Calculated properties

Task: estimate the GGA-PBEsol result for a (001) surface slab of WCr$_2$ (roughly 13 Å in thickness, outermost Cr sites occupied by Mn).
Answer: E$_{vac}$ − E$_F$ 4.1 eV

Task: estimate the vdW-DF2 result for a (010) film of V2FePt3 (about 11 Å thick ({110} on the underlying tetragonal axes)) (remark: not the ground state; doubtful).
Answer: magnetization M 0.1 μB per atom

Task: estimate the r²SCAN result for oxygen-site sulfur (S$_{\mathrm{O}}$) (2-fold site) in Sc$_2$V$_2$O$_7$ (No. 12) (14.3% S doping).
Answer: cell spin magnetic moment 2 μB and maximum spin magnetic moment on a single atom 0.835 μB

Q: What does r²SCAN give for Al2In2NPAs2 (Pmm2)?
A: The average nearest-neighbor distance for aluminum atoms is 2.216 Å.